Computed values

Formula & Case & Functional & Remark & Ni 2p3/2 binding energy (referenced to the Fermi level, calibrated to one measured line) [eV] \\
\hline
bare Pnma-NiSi(010) (shortest cell edge along b) & surface Ni atom (bonded to H and 4 Si, and to Si of the adsorbate; 0.1 Å above the adsorbate-free surface's top heavy atom) beside reacted trisilylamine (split into H7NSi3 (on Ni and Si), H (on Si) and H (on Ni)), adsorbed at an areal density of 0.89/nm² & r2SCAN ΔSCF on r2SCAN+rVV10 geometries & its lab check passed, but had no case like this; the thin slab distorts; the surface is metastable, as it has a lower form; its calibration, in a metal, may not carry over; other products may be lower & 853.24 \\